DFT results

rev-vdW-DF2 run on the reaction SiCl2CH3* → CH3* + SiCl2* on Ru(0001) finished: carbon-silicon distance in the activated complex (bond being broken) = 2.23 Å, absolute value of the transition-state imaginary frequency, frozen slab = 166 cm^-1, net atomic Bader charges summed over the adsorbate in the transition state = -0.03 e, zero-point vibrational energy correction to the forward reaction barrier = -0.05 eV
B2GP-PLYP-D3(BJ)//ωB97X-D3(BJ) run on gas-phase dissociative ionization e⁻ + RhCp(CO)(SMe2) → RhCp(SMe2) + CO⁺ + 2 e⁻ (remark: not checked against measurements; a ground state's spin is unsure) finished: thermodynamic threshold (T = 0 K) = 16.84 eV
RPBE-D3//r2SCAN+rVV10 run on ZrCl₄ on hydroxylated hexagonal La₂O₃(0001) at 10.0 OH nm⁻², undissociated, 0.83 molecules/nm² (remark: not checked against measurements; one of several forms of this termination; the surface is metastable, as it has a lower form; a bond of the surface opens) finished: E_ad (negative values indicate attraction to the surface) = -3.20 eV
r2SCAN + T-matrix and Boltzmann transport run on AlSb in F4̄3m, No. 216, N atom occupying a Sb lattice site, N_defect = 1E+20 cm-3, zero defect charge (remark: this method missed its lab check) finished: average phonon-defect relaxation rate 1/τ at 0.5 THz, mass mismatch only = 0.050 ns⁻¹, average phonon-defect relaxation rate 1/τ at 1 THz, mass mismatch only = 0.79 ns⁻¹, average phonon-defect relaxation rate 1/τ at 1.5 THz, mass mismatch only = 4.6 ns⁻¹, average phonon-defect relaxation rate 1/τ at 2 THz, mass mismatch only = 17 ns⁻¹, average phonon-defect relaxation rate 1/τ at 3 THz, mass mismatch only = 78 ns⁻¹
r2SCAN run on a-InGaZnO₄ (cooling rate 270 K/ps), In atom (bonded to 5 O; to 6 O without the defect; 2.79 Å from the defect) at an O vacancy holding one H (charge +1; as H on metal; the missing O was bonded to 2 In, 1 Ga and 1 Zn; nearest metals In at 2.0 Å, Zn at 2.2 Å, In at 2.8 Å, Ga at 3.3 Å and Ga at 3.5 Å) (remark: not checked against measurements; a learned potential made the glass; includes a lasting rearrangement of the glass; without the cell's charged background, about 0.2 eV higher per unit of positive charge; with the core hole its sign may differ) finished: initial-state In 1s core-level binding energy shift relative to the In average in the defect-free film = 0.42 eV, change in the atom's initial-state In 1s binding energy on introducing the defect = 0.07 eV
a collision-limit estimate on PBE0-D3(BJ) run on gas-phase reaction ZrBr3 → ZrBr2 + Br (remark: not checked against measurements; a ground state's spin is unsure) finished: log10 k_∞ (s⁻¹), upper bound, 200 °C = -31.5, log10 k_∞ (s⁻¹), upper bound, 300 °C = -23.0, log10 k_∞ (s⁻¹), upper bound, 400 °C = -17.0
B2GP-PLYP-D3(BJ)//ωB97X-D3(BJ) run on gas-phase dissociative ionization e⁻ + Co(CO)2(NO)(CNMe) → Co(CO)2(CNMe) + NO⁺ + 2 e⁻, CNMe: methyl isocyanide (remark: not checked against measurements; spin-contaminated) finished: thermodynamic threshold (T = 0 K) = 11.27 eV
r2SCAN run on Cu in Fm3̄m, No. 225, interstitial H-H pair, 108-site supercell, H–H distance 2.58 Å, 2 shared host neighbors, each H coordinated by 6 Cu finished: relaxation volume change ΔV_rel on pairing = 0.0 Å^3, largest shift in position of any host atom = 0.07 Å, Bader charge on H = -0.28 e, minimum H-Cu distance = 1.81 Å
r2SCAN+rVV10 run on clean GaN(10-10), strained by +3.0% in its plane, neutral Mg atom on Ga's site, 1.40 nm² cell (remark: this method missed its lab check; a carrier lies partly on the slab's underside; its electronic state is in doubt; may include the trapping of the dopant's carrier) finished: segregation energy from the sixth atomic layer to the top atomic layer, negative if favourable = -1.03 eV, total-energy difference E_2nd layer − E_6th layer = 0.02 eV, segregation energy, 6th atomic layer → 3rd atomic layer (negative = favourable) = -0.41 eV, E(layer 4) − E(layer 6) = -0.08 eV
RPBE//rev-vdW-DF2 run on adlayer of Me-amd on Ni-terminated δ-Ni2Si(100) (axes b < a < c), 1.57 nm² cell, Me-amd: N,N'-dimethylacetamidinate (remark: not checked against measurements) finished: average formation energy per adsorbate at a coverage of 0.6 nm⁻², relative to gas-phase CH₄, NH₃ and H₂ = 4.82 eV, average formation energy per adsorbate at a coverage of 1.3 nm⁻², relative to gas-phase CH₄, NH₃ and H₂ = 4.90 eV, average formation energy per adsorbate at a coverage of 1.9 nm⁻², relative to gas-phase CH₄, NH₃ and H₂ = 5.00 eV, average formation energy per adsorbate at a coverage of 2.5 nm⁻², relative to gas-phase CH₄, NH₃ and H₂ = 5.01 eV, average formation energy per adsorbate at a coverage of 3.2 nm⁻², relative to gas-phase CH₄, NH₃ and H₂ = 5.26 eV, average formation energy per adsorbate at a coverage of 3.8 nm⁻², relative to gas-phase CH₄, NH₃ and H₂ = 5.60 eV
rev-vdW-DF2 run on atomic Co adsorbed on Si-terminated CoSi2(111) precovered with 16.1 Si per nm², in-plane cell area 1.12 nm² finished: net atoms-in-molecules (AIM) charge of the adsorbate = -0.32 e, ΔWF on adsorption = -0.01 eV, ω_max of the adsorbate (harmonic) = 216 cm^-1
HSE06 run on alpha-quartz O₂Si, interstitial O, total magnetization (μB): 1 for q = -1, 0 for q = -2, metastable minimum for q = -1 (remark: such values missed their lab check) finished: reorganization energy in charge state -1, from the optimized geometry of charge state -2 = 1.93 eV, S_HR in charge state -1, from the geometry of charge state -2 = 62, effective phonon energy at charge -1, -1/-2 configuration coordinate = 27 meV, reorganization energy in charge state -2, from the optimized geometry of charge state -1 = 2.22 eV, S_HR in charge state -2, from the geometry of charge state -1 = 67, effective phonon energy at charge -2, -1/-2 configuration coordinate = 30 meV
B3LYP-D4/C-PCM with no outer waters run on [PtCl₆]2− in water, singlet state, octahedral geometry finished: ZPE = 18.6 kJ/mol, ν_sym(Pt–ligand) in the harmonic approximation = 315 cm^-1, CN_Pt = 6
r2SCAN+rVV10 run on a bilayer of H-MoSTe (Te-Mo-S from the bottom) on WSe2 in AbA AbA stacking, sites lettered from the bottom, anions in capitals, strained to a common lattice (remark: not checked against measurements) finished: relative stacking energy (AbA BcB set to zero) = 62.63 meV per unit cell, interlayer distance between facing atomic planes = 4.055 Å, electrostatic potential difference (vacuum above minus vacuum below) = -1471.7 mV
r2SCAN run on amorphous indium-zinc oxide (1:5 In:Zn), O atom (bonded to 4 Zn; 3.15 Å from the defect) at interstitial H (charge +1; as a hydroxyl; nearest metals Zn at 2.4 Å, Zn at 2.4 Å, Zn at 2.4 Å, Zn at 2.5 Å and Zn at 2.5 Å) (remark: such values missed their lab check; a learned potential made the glass) finished: nuclear quadrupole coupling constant C_Q of ¹⁷O = 2.57 MHz, EFG asymmetry parameter η = 0.70
PBEsol ΔSCF on r2SCAN+rVV10 geometries run on bare W(110), C atom (in C8H13Pt; bonded to 3 H and Pt, and to W of the surface) of reacted Pt(MeCp)Me3 (split into C8H13Pt (on W) and CH3 (on W)), coverage 0.88 per nm² (remark: not checked against measurements; other products may be lower) finished: C 1s binding energy shift relative to C bonded to 3 H and Pt in gas-phase MeCpPtMe3, with the work function of the adsorbate-free surface added = -0.46 eV